## GeSi9 (space group R3m)
r2SCAN meta-GGA results
formation enthalpy: 0.0 eV atom⁻¹

## CdMg2SeTe2 (space group C222)
SevenNet-l3i5 (machine-learned potential) results
remark: doubtful: the cell is unstable against strain in DFT
incompressibility: 44 GPa

## CaPtAl2 (space group R3m), constrained to the BaPtAl2 lattice
r2SCAN meta-GGA results
basal-plane resistivity due to electron-phonon scattering at 300 K: 20.91 μΩ·cm
phonon resistivity ρph parallel to c at T = 300 K: 44.84 μΩ·cm
electron-phonon interaction constant lambda: 0.651
electron MFP at 300 K: 6.680 nm

## Ta5Ru (space group C2/m), uniaxial [010] strain of -3%
r2SCAN meta-GGA results
mean atomic volume: 17 Å³ per atom